DFT results

DFT-r2SCAN gives LiBeAs (P4/nmm, #129) an electron-phonon coupling strength calculated with r2SCAN at a hole concentration of 0.1 per atom of 0.45, a logarithmic average phonon frequency ω_log at 0.1 holes per atom in r2SCAN of 26.8 meV, a r2SCAN-based critical temperature for superconductivity in anisotropic theory under p-type doping of 0.1 holes per atom of 2.1 K and a SC transition temperature (r2SCAN, hole-doped, 0.1 h⁺/atom) of 2.0 K. DFT-r2SCAN predicts that La2N2S (C2/c, #15) has a formation energy per atom of -1.80 eV atom⁻¹. Eliashberg theory (on r2SCAN's linear response, with PBEsol's spin-orbit correction) predicts that Hf2GaN (P63/mmc, #194) has a r2SCAN electronic specific heat coefficient γ, including any spin-orbit correction of 3.91 mJ/(mol K²), an anisotropic Migdal–Eliashberg critical temperature Tc (r²SCAN, SOC-corrected where applicable) of 0.5 K, an electron-phonon coupling constant λ of 0.40, a superconducting Tc within the isotropic approximation to Eliashberg theory of 0.3 K, a London magnetic penetration depth of the defect-free crystal (r2SCAN plus any SOC correction) of 56 nm and a clean-limit coherence length (r2SCAN, with any SOC correction) of 1759 nm. DFT-r2SCAN gives a (12-2)-oriented Pd3Ag6Au2 surface (P-1, #2) an E_surf of 1.06 J m-2. DFT-HSE06 predicts that YMoB4 (Pbam, #55) (temperature: 300) has a lattice thermal conductivity along the c axis at 300 K (BTE, HSE06) of 54.51 W/m-K. G0W0 from r2SCAN (with r2SCAN's spin-orbit coupling added) predicts that Ge2Te3 (P-1, #2) has a calculated minimum direct band gap (G0W0+SOC) of 1.67 eV and a calculated Eg,dir − Eg (G0W0+SOC) of 0.18 eV. r2SCAN+rVV10 gives Cu2InAlSe4 (I-4, #82) an effective mass of electrons of 0.12 m_0. DFT-r2SCAN predicts that Li3CuNb4O12 (P1) has a calculated density of 5.01 g/cm³, a decomposition energy (negative if stable) of 26 meV/atom and an atomization energy per atom of 6.04 eV atom⁻¹. DD-RSH-CAM with spin-orbit coupling gives scheelite-type CaSeO4 a calculated excess of the smallest direct bandgap over the fundamental bandgap at the DD-RSH-CAM level of 0.03 eV. strained cells' stresses (r2SCAN+rVV10) gives stannite Ag2ZnSnS4 a longitudinal elastic constant cl (input to AMSET) of 88 GPa. DFT-HSE06 predicts that ScInTe3 (R3m) has a V/N of 34.1 Å^3/atom. DFT-r2SCAN predicts that a (11-1)-oriented Hf3ZrN surface (Cm, #8) has an E_surf of 2.11 J m-2. r2SCAN+rVV10 gives SiTe (R3m) a bulk modulus K of 43 GPa. DFT-r2SCAN gives NaMg4Ag5 (P4/mmm, #123) a maximum zone-center phonon frequency without the nonanalytic correction of 240 cm⁻¹, a min. optical phonon freq. of 43 cm⁻¹ and a frequency of Na vibrating in phase with its periodic images of 131.3 cm⁻¹. perturbation theory (r2SCAN) gives Y2CSe (P63/mmc, #194) (temperature: 600, bands: hse06, carriers: electrons, doping: 19) an ion-clamped dielectric constant passed to AMSET of 12.3. DFT-r2SCAN gives KScO2 (R-3m) a largest principal value of the r2SCAN BTE lattice thermal conductivity tensor at 300 K of 11.31 W/m-K.